Calculated properties

compound & symmetry & theory & remark & result \\
\hline
ScIrS3 & Pnma & r²SCAN & - & ΔHf -1.21 eV atom⁻¹ \\
monoclinic BiNiReO6 & P21 & r2SCAN+U & - & V/N 14.9 Å3/atom \\
MgFeO2 & I41/amd & PBE+U & - & ΔHf -2.21 eV atom⁻¹ \\
trigonal BaSrH3Cl & P3m1 & G0W0 with the Bethe-Salpeter equation (from r2SCAN) & - & lowest direct exciton energy (G0W0+BSE) 3.89 eV; computed binding energy of the exciton associated with the optical gap 0.28 eV \\
hexagonal LiGdSi & P-62m & PBE & - & site magnetic moment (max.) 6.99 Bohr magnetons; volume magnetization μ0M 0.00 T; magnitude of the spin polarization at the Fermi level 0.0 %; energetic preference for ferromagnetism over the lowest-lying alternative ordering -3 meV per magnetic atom \\
trigonal CsTlSn2Te6 & P31 & r²SCAN & - & V/N 41.6 Å3/atom \\
tetragonal TlV2NSe2 & P4/mmm & r²SCAN & - & V/N 19.3 Å3/atom \\
hexagonal MnIrAl & P63/mmc & r²SCAN & - & V/N 14.2 Å3/atom \\
monoclinic NaAg2CuF6 & P21 & r²SCAN & - & magnetic moment 0.00 μ_B/atom \\
tetragonal SrCd(O2)2 & I41/a & HSE06 & - & ΔHf -1.12 eV atom⁻¹ \\
monoclinic Mn2O(AsO4) & C2/c & r2SCAN+U & the magnetic order is undecided & site magnetic moment (max.) 4.20 Bohr magnetons; volume magnetization μ0M 0.00 T; energetic preference for ferromagnetism over the lowest-lying alternative ordering -16.7 meV per magnetic atom \\
La2InGa2 & Immm & r²SCAN & - & magnetic moment 0.00 μ_B/atom \\